r²SCAN on r²SCAN+rVV10 geometries predicts that one Ar atom in Ta$_{3}$N$_{5}$ in the amorphous state (remark: not checked against measurements; a learned potential made the glass; in some cells counted from a lower form of the glass) has a median lowest-site insertion energy E$_{ins}$ (5 cells, free-gas reference, negative = bound) of 1.74 eV.

PBE0-D3(BJ) on r²SCAN+rVV10 geometries predicts that one He atom in As$_{2}$Se$_{3}$ in the amorphous state (remark: not checked against measurements; a learned potential made the glass) has a median lowest-site insertion energy E$_{ins}$ (5 cells, free-gas reference, negative = bound) of 0.00 eV.